Simulation summary

formula  symmetry  system  method  remark  result  experiment
BaNiSi  P213  -  OFR2  -  calculated band gap 0.00 eV  -
Fe8CoNi  P3m1  -  PET-OMat-S (machine-learned potential)  -  energy of formation 0.05 eV per atom  -
Na3Ba3As2Bi  P-62m  external pressure of 3 GPa  SCAN  -  hole mass (harmonic mean over directions) 0.277 m_e  -
BaZrSnO5  C2/c  -  MACE-MPA-0 (machine-learned potential)  without LO-TO splitting  top optical phonon 737 cm⁻¹  -
C18H8B2N4O4  P-1  at 2 GPa  r2SCAN+rVV10  -  calculated smallest direct gap 0.883 eV  -
W2Pt4Ni3  C2/m  -  PBEsol  -  elastic Debye temperature 366.5 K  -
Zr2GeC MAX phase  -  under biaxial strain of +2.25% in the (0001) plane, other dimensions fixed  WC  -  density of states within about 0.2 eV of the Fermi level 0.394 states/eV per atom  -
Ti2Ta2N3  I4/mmm  -  LDA  -  density of states within about 0.2 eV of the Fermi level 0.513 states/eV per atom  -
BiCrCl6  C2  -  rVV10  without LO-TO splitting  top optical phonon 306 cm⁻¹  -
AgScS2  P3m1  -  r2SCAN+rVV10  -  energy of formation -1.49 eV per atom  -
V7Cu  I4/mmm  -  r2SCAN  -  volume 13.0 Å³ per atom  -
AlSb  Cmcm  -  LDA  -  energy of formation -0.02 eV per atom  AlSb (F-43m): formation enthalpy -50.4 kJ/mol (298 K)
V3Cr5  P4/mmm  (110) biaxial strain, ε = +1%  r2SCAN  -  lattice constant a 2.869 Å; lattice constant c 11.68 Å; density 7.133 g/cm³; mean distance to the nearest neighbour 2.455 Å; shortest distance from V to its first shell of neighbours 2.480 Å; longest distance from V to its first shell of neighbours 2.556 Å  -
ScHfPt4Si2  Amm2  -  SevenNet-0 (machine-learned potential)  without LO-TO splitting  top optical phonon 356 cm⁻¹  -
WCo2Rh  I4/mmm  external pressure of 5 GPa  WC  doubtful: the run may have ended in a false, metastable or unconverged electronic or spin state  density of states within about 0.4 eV of the Fermi level 1.585 states/eV per atom; largest spin moment on one atom 0.000 μB  -
MgCdZn2S4  I-4m2  -  PBEsol  -  energy of formation -0.77 eV per atom  -
Mn5Au  P-62m  -  optB88-vdW  -  net moment 2.81 μB per atom  -
HfZr3Se12  Cm  ε_[010] = -3%, uniaxial  SevenNet-0+D3(BJ) (machine-learned potential)  -  energy relative to the unstrained cell 3.814 meV/atom; uniaxial stress, positive in tension -1.785 GPa  -
Hf3NbO8  P-4m2  -  rev-vdW-DF2  doubtful: the cell isn't fully relaxed  density of states within about 0.4 eV of the Fermi level 0.307 states/eV per atom  -
NiAgCu6  Pmm2  (010) biaxial strain, ε = +1%  r2SCAN  -  lattice constant a 2.639 Å; lattice constant b 8.346 Å; lattice constant c 4.448 Å; density 9.285 g/cm³; mean distance to the nearest neighbour 2.509 Å; shortest distance from Ni to its first shell of neighbours 2.469 Å  -
Hf4TiVN4  Cm  -  r2SCAN  -  energy of formation -1.56 eV per atom  -
NbW2Mo4  C2/m  external pressure of 8 GPa  r2SCAN  -  lattice constant a 18.10 Å; lattice constant b 4.453 Å; lattice constant c 2.726 Å; density 12.83 g/cm³; mean distance to the nearest neighbour 2.703 Å; shortest distance from Mo to its first shell of neighbours 2.689 Å  -
AlB2-type TiB2  -  ε_[11-20] = +2.4%, uniaxial  PET-OMat-S (machine-learned potential)  -  energy relative to the unstrained cell 8.771 meV/atom; uniaxial stress, positive in tension 13.68 GPa  -
KNi2S2  I4/mmm  -  MS-PBEl  -  density of states within about 0.2 eV of the Fermi level 1.127 states/eV per atom  -
HoCsSe2  R-3m  -  HSE06  -  calculated band gap 2.49 eV  -
SrAgSn  P-62m  -  HSE06  -  energy of formation -0.43 eV per atom  -
PdAu2Sn4  R-3m  -  PET-OMat-S (machine-learned potential)  -  volume 23.7 Å³ per atom  -
CrPd5Te  P4/mmm  external pressure of 16 GPa  r2SCAN  -  change in volume -8.468 %  -
CaNbNO2  I4/mcm  -  GAM  -  energy of formation -1.76 eV per atom  -
Sc3As2Se  P63/mmc  ε_[0001] = +3%, uniaxial  r2SCAN  -  lattice constant a 3.839 Å; lattice constant c 19.72 Å; density 4.797 g/cm³; mean distance to the nearest neighbour 2.719 Å; shortest distance from Se to its first shell of neighbours 2.857 Å; longest distance from Se to its first shell of neighbours 2.857 Å  -
CaPd5AlGa  I4mm  -  MS0  -  density of states within about 0.2 eV of the Fermi level 0.352 states/eV per atom  -
2H delafossite AgAlO2  -  [11-20], [1-100] shear strain component = +1.2%  GLLB-SC  doubtful  hole mass (harmonic mean over directions) 3.764 m_e  -